DFT results

Q³ α-cristobalite SiO₂(101) surface (4.9 SiOH nm⁻²), band of the symmetric Si-O stretch of O bonded to two Si (mixed with the symmetric Si-C stretch of CH3 bonded to Si; motion of the slab's own bonds; one mode per cell) at the reacting site after the step O-H* + SiMe2(NMe2)2 → O-SiMe2(NMe2)* + HNMe2, 1.6 nm² cell | r2SCAN+rVV10 (remark: not checked against measurements; the product may have lower forms; less sure, as it couples to atoms that were held) | integrated IR absorption intensity per cell, polarised along the surface normal 0.0 km/mol